## 4H-SiC, doped with 10^20.2 cm⁻³ Al, grown at 2150 °C with anion share 1 and 10^−1 bar of hydrogen, annealed at 1200 °C
HSE06 defect energies in mass action results
remark: hydrogen from H2 or its compound with the anion, whichever gives it the lower chemical potential
log10 p (cm^-3): 19.21
log10 of the compensating charge density in cm⁻³: 17.29
dopant supersaturation: -0.0458 eV

## ThNF(100) surface (Pnma, orthorhombic)
r²SCAN results
surface energy γ: 1.0 J m-2

## Er₂NiSb₂ (R3m, rhombohedral)
PBEsol results
remark: 4f moments left out
magnetic moment per atom: 0.0 μB per atom

## Nd2CuO4-type La₂PdO₄
r²SCAN results
ρ: 7.16 g/cm^3
energy above the lowest-energy combination of other phases: 43 meV atom⁻¹
cohesive energy (E_coh): 6.15 eV atom⁻¹
electronic DOS g(EF): 0.39 per eV per atom
observed: density = 7.177 g/cm³ (powder, X-ray)

## Ca electrode on GaAs(110) with a spacer of MgS 3 planes thick
PBEsol results
log10 DOS at mid-gap: 12.56 per eV and cm²
work of separation W_sep: 1.32 J m-2

## antifluorite Li₂Po, hydrogen at an interstitial site (Hᵢ)
the study of a defect (r²SCAN, against HSE06's band edges) results
defect formation energy at mid-gap under the most favorable growth conditions: 2.14 eV
H⁺ interstitial formation energy at the valence band edge: 1.08 eV

## W₂O₂Se₅(111) surface (C2/c, monoclinic)
r²SCAN+rVV10 results
remark: perhaps lowered by a distortion
surface energy γ: 0.5 J m-2

## MgAl2Si2 (P-3m1)
r²SCAN results
calculated bandgap energy: 0.0 eV

## Hg center in Al₈Ga₂₅In₃N₃₆
VASP (PBE+U) results
hole capture barrier ΔEb: 0.295 eV
electron capture coefficient (radiative): 0.275 10⁻¹³ cm³/s

## 0.8 µm, 1×10¹⁵ cm⁻³ doped Al₂AsSb layer
PBEsol results
energy above the parent binary compounds: 33.3 meV atom⁻¹

## ScAlF₆ (R3̄, rhombohedral)
PET-OMat, on slabs that it relaxed and DFT didn't results
weighted surface energy of the Wulff shape (slabs relaxed by MLIP only): 0.68 J m-2
percentage of total facet area on the dominant form of the equilibrium habit, from slabs relaxed by a machine-learned force field (MLFF) alone: 64 %
equilibrium crystal shape (ECS) flatness with MLFF-only slab relaxation: 1
elongation ratio of the Wulff construction (ML-potential-relaxed slabs, no DFT relaxation): 1
Wulff shape sphericity from slabs relaxed only with a machine-learned potential: 0.91

## HfSnGeS6 (P312)
r²SCAN+rVV10 results
magnetic moment per atom: 0.0 μB per atom